[LAK on r2SCAN geometries] amorphous InGaZnO4 quenched at 270 K/ps, Ga atom (bonded to 4 O; 3.46 Å from the defect) at interstitial H (charge -1; as H on metal; nearest metals Zn at 1.7 Å, In at 1.9 Å, Ga at 2.9 Å, In at 3.1 Å and Ga at 3.5 Å) (remark: such values missed their lab check; a learned potential made the glass; usually not the lowest form at this charge; includes a lasting rearrangement of the glass): C_Q(⁷¹Ga) = -15.6 MHz